bare Mo(110), surface Mo atom (bonded to 10 Mo, and to C and O of the adsorbate; 0.1 Å above the adsorbate-free surface's top heavy atom; one of 2 alike) beside intact adsorbed CO, coverage 0.89 per nm² / r²SCAN ΔSCF on r²SCAN+rVV10 geometries / Mo 3d5/2 core-level binding energy relative to E_F (calibrated against one experimental peak) 227.82 eV / Mo 3d5/2 core-level shift with respect to the substrate line -0.08 eV / Mo 3d5/2 BE shift from the substrate line (initial-state part only) 0.04 eV / final-state contribution to the Mo 3d5/2 core-level shift relative to the substrate peak -0.12 eV
amorphous Al2O3 layer contacted on both sides by Mo(110), mean line of the regular Mo atoms inside the electrode in a stack / LAK ΔSCF on r²SCAN geometries (remark: one small model of the interface; the stack has a lower, rebuilt form) / Mo 3d5/2 core-level binding energy referenced to E_F and calibrated against one experimental peak 228.12 eV
Co(0001) (clean surface), Mo atom (in Cl3MoO; bonded to O and 3 Cl, and to Co of the surface) of the adsorbed product of the step MoOCl4 → MoOCl3* + Cl*, at a coverage of 1.19/nm² / r²SCAN ΔSCF on r²SCAN+rVV10 geometries (remark: its lab check passed, but had no case like this; its calibration, in a metal, may not carry over; the product may have lower forms; about the mean of a spin-split line; less sure for a transition metal in a compound) / Mo 3d5/2 core-level binding energy relative to E_F (calibrated against one experimental peak) 228.55 eV
bare Ru(0001), Mo atom (in Cl2Mo; bonded to 2 Cl, and to 4 Ru of the surface) of the adsorbed product of the step MoCl3* → MoCl2* + Cl* (earlier: MoCl5 dissociates at its bond to Cl, then the fragment gives Cl to the face), coverage 0.99 per nm² / PBEsol ΔSCF on r²SCAN+rVV10 geometries (remark: its lab check passed, but had no case like this; its calibration, in a metal, may not carry over; the product may have lower forms; less sure for a transition metal in a compound) / Mo 3d5/2 core-level binding energy relative to E_F (calibrated against one experimental peak) 228.03 eV